First-principles data

Q: What does r2SCAN with half a core hole give for an O atom (of a hydroxyl; neighbours Zn at 2.12 Å (which has 4 O), Zn at 2.13 Å (4 O), In at 2.21 Å (6 O); H at 0.996 Å; 1.0 Å from the defect) at interstitial H (charge +1; as a hydroxyl; nearest metals Zn at 2.5 Å, In at 2.6 Å, Zn at 2.6 Å, In at 2.8 Å and In at 3.0 Å) in amorphous InGaZnO4 with a low mass density of 4.75 g cm⁻³ (remark: such values missed their lab check; a learned potential made the glass)?
A: The chemical shift of the O K absorption edge onset vs. the same atom with the defect absent is 1.75 eV and the O K-edge absorption centroid shift relative to the same atom without the defect is 1.60 eV.

Q: What does r2SCAN with a full core hole give for an O atom (neighbours Ga at 2.00 Å (which has 4 O), In at 2.15 Å (5 O), In at 2.24 Å (6 O), In at 2.39 Å (6 O); 2.19 Å from the defect) at an O vacancy (charge +2; the missing O was bonded to 1 In and 3 Ga; nearest metals Ga at 2.2 Å, Ga at 2.3 Å, Ga at 2.3 Å, In at 2.7 Å and Ga at 3.0 Å) in amorphous indium-gallium oxide (1:1 In:Ga) (remark: such values missed their lab check; a learned potential made the glass)?
A: The chemical shift of the O K absorption edge onset vs. the same atom with the defect absent is 0.22 eV and the O K-edge absorption centroid shift relative to the same atom without the defect is 0.02 eV.

Q: What does r2SCAN with a full core hole give for an O atom (of a hydroxyl; neighbours Zn at 2.05 Å (which has 4 O), In at 2.21 Å (6 O), Zn at 2.30 Å (5 O); H at 0.996 Å; 1.0 Å from the defect) at interstitial H (charge +1; as a hydroxyl; nearest metals Zn at 2.4 Å, In at 2.7 Å, In at 2.7 Å, Zn at 2.8 Å and In at 2.9 Å) in amorphous indium-zinc oxide (2:1 In:Zn) (remark: such values missed their lab check; a learned potential made the glass; includes a lasting rearrangement of the glass)?
A: The chemical shift of the O K absorption edge onset vs. the same atom with the defect absent is 1.63 eV and the O K-edge absorption centroid shift relative to the same atom without the defect is 0.72 eV.

Task: estimate the r2SCAN with half a core hole result for an O atom (of a hydroxyl; neighbours Zn at 1.89 Å (which has 4 O), Zn at 2.04 Å (5 O), In at 2.30 Å (6 O); H at 0.970 Å; 0.97 Å from the defect) at interstitial H (charge +1; as a hydroxyl; nearest metals Zn at 2.3 Å, Zn at 2.4 Å, Ga at 2.5 Å, In at 2.9 Å and In at 2.9 Å) in amorphous In-Ga-Zn-O (In:Ga:Zn = 2:1:3) (remark: such values missed their lab check; a learned potential made the glass).
Answer: chemical shift of the O K absorption edge onset vs. the same atom with the defect absent 2.52 eV and O K-edge absorption centroid shift relative to the same atom without the defect 1.53 eV

Task: estimate the r2SCAN with half a core hole result for an O atom (of a hydroxyl; neighbours Zn at 2.08 Å (which has 4 O), In at 2.17 Å (6 O), Zn at 2.21 Å (6 O); H at 0.972 Å; 0.97 Å from the defect) at interstitial H (charge +1; as a hydroxyl; nearest metals Zn at 2.5 Å, In at 2.6 Å, Zn at 2.7 Å, Ga at 2.9 Å and Zn at 2.9 Å) in amorphous In-Ga-Zn-O (In:Ga:Zn = 2:1:1) (remark: such values missed their lab check; a learned potential made the glass; includes a lasting rearrangement of the glass).
Answer: chemical shift of the O K absorption edge onset vs. the same atom with the defect absent 1.87 eV and O K-edge absorption centroid shift relative to the same atom without the defect 1.29 eV

Task: estimate the r2SCAN with half a core hole result for an O atom (of a hydroxyl; neighbours In at 2.09 Å (which has 5 O), In at 2.19 Å (6 O); H at 0.985 Å; 0.98 Å from the defect) at interstitial H (charge +1; as a hydroxyl; nearest metals In at 2.5 Å, In at 2.7 Å, In at 2.7 Å, In at 2.9 Å and Ga at 2.9 Å) in amorphous In-Ga-Zn oxide (In:Ga:Zn = 3:2:1) (remark: such values missed their lab check; a learned potential made the glass).
Answer: chemical shift of the O K absorption edge onset vs. the same atom with the defect absent 2.10 eV and O K-edge absorption centroid shift relative to the same atom without the defect 1.00 eV

Task: estimate the r2SCAN with a full core hole result for an O atom (of a hydroxyl; neighbours Ga at 1.93 Å (which has 4 O), Zn at 2.06 Å (4 O), In at 2.31 Å (6 O); H at 0.982 Å; 0.98 Å from the defect) at interstitial H (charge +1; as a hydroxyl; nearest metals Ga at 2.4 Å, Zn at 2.5 Å, Ga at 2.7 Å, Zn at 2.8 Å and In at 2.9 Å) in amorphous In-Ga-Zn-O (In:Ga:Zn = 1:1:2) (remark: such values missed their lab check; a learned potential made the glass).
Answer: chemical shift of the O K absorption edge onset vs. the same atom with the defect absent 2.23 eV and O K-edge absorption centroid shift relative to the same atom without the defect 0.93 eV

Q: What does r2SCAN with a full core hole give for the O atom (of those within 4 Å) whose 1s level changes most at an O vacancy (charge 0) in amorphous indium-zinc oxide (1:1 In:Zn) (remark: such values missed their lab check; a learned potential made the glass; some sites may ionize in a larger cell; some sites aren't minima in HSE06; some sites include a lasting rearrangement of the glass)?
A: The mean shift of the O K-edge absorption onset for the 10 sites coordinated by 2 In and 2 Zn, relative to the same atom in the defect-free structure is -0.22 eV, the mean shift of the O K-edge absorption onset for the 3 sites coordinated by 3 In and 1 Zn, relative to the same atom in the defect-free structure is -0.25 eV, the mean shift of the O K-edge absorption onset for the 7 sites coordinated by 1 In and 3 Zn, relative to the same atom in the defect-free structure is -0.02 eV, the shift of the intensity-weighted mean energy of the oxygen K-edge absorption from the same atom's defect-free value, averaged across 25 sites is -0.05 eV, the O K-edge XANES centroid shift vs. the same atom without the defect (min of 25 sites) is -0.27 eV and the defect-induced shift of the O K-edge XAS centroid for the same atom (highest of 25 sites) is 0.34 eV.

Task: estimate the r2SCAN with a full core hole result for an O atom (neighbours Ga at 1.89 Å (which has 4 O), Ga at 1.91 Å (5 O), Ga at 2.05 Å (5 O); 2.55 Å from the defect) at an O vacancy (charge +2; the missing O was bonded to 3 Ga and 1 Zn; nearest metals Ga at 1.9 Å, Ga at 2.3 Å, Zn at 2.5 Å, Ga at 2.8 Å and Ga at 3.0 Å) in amorphous gallium-zinc oxide (5:1 Ga:Zn) (remark: such values missed their lab check; a learned potential made the glass; includes a lasting rearrangement of the glass).
Answer: chemical shift of the O K absorption edge onset vs. the same atom with the defect absent 0.09 eV and O K-edge absorption centroid shift relative to the same atom without the defect -0.24 eV

Q: What does LAK with a full core hole on r2SCAN geometries give for an O atom (neighbours Zn at 1.87 Å (which has 3 O), Zn at 1.99 Å (4 O), Zn at 2.00 Å (4 O), Zn at 2.03 Å (4 O); 2.8 Å from the defect) at an O vacancy (charge +2; the missing O was bonded to 1 In and 3 Zn; nearest metals Zn at 1.6 Å, Zn at 2.2 Å, Zn at 2.2 Å, In at 3.2 Å and In at 3.3 Å) in amorphous indium-zinc oxide (1:2 In:Zn) (remark: such values missed their lab check; a learned potential made the glass; includes a lasting rearrangement of the glass)?
A: The chemical shift of the O K absorption edge onset vs. the same atom with the defect absent is -0.13 eV and the O K-edge absorption centroid shift relative to the same atom without the defect is -0.01 eV.

Q: What does LAK with a full core hole on r2SCAN geometries give for an O atom (neighbours Zn at 1.98 Å (which has 4 O), Zn at 1.99 Å (4 O), Zn at 2.01 Å (4 O), In at 2.18 Å (3 O); 1.54 Å from the defect) at an O vacancy (charge 0; the missing O was bonded to 1 In, 1 Ga and 2 Zn; nearest metals In at 1.6 Å, Ga at 1.9 Å, Zn at 2.1 Å, Zn at 2.1 Å and Zn at 3.5 Å) in amorphous In-Ga-Zn-O (In:Ga:Zn = 1:3:6) (remark: such values missed their lab check; a learned potential made the glass)?
A: The chemical shift of the O K absorption edge onset vs. the same atom with the defect absent is -0.13 eV and the O K-edge absorption centroid shift relative to the same atom without the defect is -0.13 eV.

Q: What does LAK with a full core hole on r2SCAN geometries give for an O atom (of a hydroxyl; neighbours In at 2.18 Å (which has 6 O), In at 2.19 Å (5 O), In at 2.32 Å (6 O); H at 0.983 Å; 0.98 Å from the defect) at interstitial H (charge +1; as a hydroxyl; nearest metals Zn at 2.3 Å, In at 2.4 Å, In at 2.4 Å, In at 2.6 Å and In at 3.7 Å) in amorphous In-Zn oxide (In:Zn = 5:1) (remark: such values missed their lab check; a learned potential made the glass)?
A: The chemical shift of the O K absorption edge onset vs. the same atom with the defect absent is 2.40 eV and the O K-edge absorption centroid shift relative to the same atom without the defect is 1.32 eV.

Task: estimate the r2SCAN with half a core hole result for an O atom (neighbours Ga at 1.93 Å (which has 4 O), Zn at 1.95 Å (4 O), Zn at 2.00 Å (4 O), Zn at 2.11 Å (5 O); 1.43 Å from the defect) at an O vacancy (charge +2; the missing O was bonded to 1 Ga and 3 Zn; nearest metals Ga at 1.8 Å, Zn at 2.2 Å, Zn at 2.3 Å, Zn at 2.3 Å and Zn at 3.1 Å) in amorphous Ga-Zn oxide (Ga:Zn = 1:2) (remark: such values missed their lab check; a learned potential made the glass).
Answer: chemical shift of the O K absorption edge onset vs. the same atom with the defect absent 0.19 eV and O K-edge absorption centroid shift relative to the same atom without the defect -0.25 eV

Q: What does LAK with a full core hole on r2SCAN geometries give for an O atom (of a hydroxyl; neighbours Ga at 1.84 Å (which has 4 O), Zn at 1.89 Å (4 O); H at 0.987 Å; 0.99 Å from the defect) at interstitial H (charge +1; as a hydroxyl; nearest metals Zn at 2.4 Å, Ga at 2.5 Å, Ga at 2.8 Å, Ga at 2.8 Å and Ga at 2.9 Å) in amorphous gallium-zinc oxide (2:1 Ga:Zn) (remark: such values missed their lab check; a learned potential made the glass; includes a lasting rearrangement of the glass)?
A: The chemical shift of the O K absorption edge onset vs. the same atom with the defect absent is 1.70 eV and the O K-edge absorption centroid shift relative to the same atom without the defect is 1.12 eV.

Task: estimate the r2SCAN with half a core hole result for an O atom (of a hydroxyl; neighbours Ga at 1.91 Å (which has 4 O), Ga at 2.05 Å (6 O), Ga at 2.30 Å (6 O); H at 0.976 Å; 0.98 Å from the defect) at interstitial H (charge +1; as a hydroxyl; nearest metals Ga at 2.3 Å, Ga at 2.4 Å, Ga at 2.7 Å, Ga at 2.7 Å and Ga at 3.0 Å) in Ga2O3 in the amorphous state (remark: such values missed their lab check; a learned potential made the glass).
Answer: chemical shift of the O K absorption edge onset vs. the same atom with the defect absent 1.93 eV and O K-edge absorption centroid shift relative to the same atom without the defect 0.80 eV

Task: estimate the r2SCAN with half a core hole result for an O atom (neighbours Ga at 1.88 Å (which has 5 O), In at 2.07 Å (5 O), In at 2.22 Å (6 O); 3.53 Å from the defect) at an O vacancy (charge +2; the missing O was bonded to 2 In and 1 Ga; nearest metals Ga at 2.6 Å, In at 2.6 Å, In at 2.8 Å, In at 3.2 Å and In at 3.4 Å) in amorphous indium-gallium oxide (2:1 In:Ga) (remark: such values missed their lab check; a learned potential made the glass; includes a lasting rearrangement of the glass).
Answer: chemical shift of the O K absorption edge onset vs. the same atom with the defect absent -0.38 eV and O K-edge absorption centroid shift relative to the same atom without the defect -0.12 eV

Q: What does r2SCAN with half a core hole give for an O atom (neighbours Ga at 1.85 Å (which has 4 O), Ga at 1.85 Å (4 O), Ga at 1.97 Å (5 O); 2.5 Å from the defect) at an O vacancy (charge 0; the missing O was bonded to 3 Ga; nearest metals Ga at 1.5 Å, Ga at 2.0 Å, Ga at 2.1 Å, In at 3.5 Å and Ga at 3.7 Å) in amorphous indium-gallium oxide (1:5 In:Ga) (remark: such values missed their lab check; a learned potential made the glass)?
A: The chemical shift of the O K absorption edge onset vs. the same atom with the defect absent is -0.23 eV and the O K-edge absorption centroid shift relative to the same atom without the defect is -0.21 eV.

Task: estimate the r2SCAN with half a core hole result for an O atom (neighbours Ga at 1.80 Å (which has 4 O), Ga at 1.88 Å (4 O), In at 2.13 Å (5 O); 1.42 Å from the defect) at an O vacancy (charge +2; the missing O was bonded to 1 In and 2 Ga; nearest metals Ga at 1.7 Å, Ga at 1.9 Å, In at 2.2 Å, In at 3.2 Å and Ga at 3.5 Å) in amorphous indium-gallium oxide (1:2 In:Ga) (remark: such values missed their lab check; a learned potential made the glass).
Answer: chemical shift of the O K absorption edge onset vs. the same atom with the defect absent 0.49 eV and O K-edge absorption centroid shift relative to the same atom without the defect -0.16 eV

Q: What does LAK with a full core hole on r2SCAN geometries give for an O atom (neighbours Zn at 2.05 Å (which has 4 O), In at 2.15 Å (5 O), In at 2.16 Å (6 O), In at 2.41 Å (6 O); 2.56 Å from the defect) at an O vacancy (charge +2; the missing O was bonded to 3 In and 2 Zn; nearest metals In at 2.3 Å, Zn at 2.5 Å, In at 2.5 Å, Zn at 2.5 Å and In at 2.6 Å) in amorphous In-Ga-Zn-O (In:Ga:Zn = 4:1:1) (remark: such values missed their lab check; a learned potential made the glass; includes a lasting rearrangement of the glass)?
A: The chemical shift of the O K absorption edge onset vs. the same atom with the defect absent is -0.52 eV and the O K-edge absorption centroid shift relative to the same atom without the defect is -0.02 eV.